First-principles data

otherwise clean Si(001)-2×1, reaction I* + H* → HI(g) (recombinative desorption) at neighbouring atoms of two dimers in one row (Si-I and Ge-H), 2.36 nm² cell
functional: HSE06-D3(BJ)//r2SCAN+rVV10
remark: its k-points omit Γ, so the gap may be too wide
theoretical thin-slab E<sub>g</sub> including surface states prior to reaction: 0.94 eV
E<sub>HOMO</sub> (slab, vs. vacuum, before reaction): -5.44 eV
energy of the slab's lowest unoccupied state relative to the vacuum level before reaction: -4.50 eV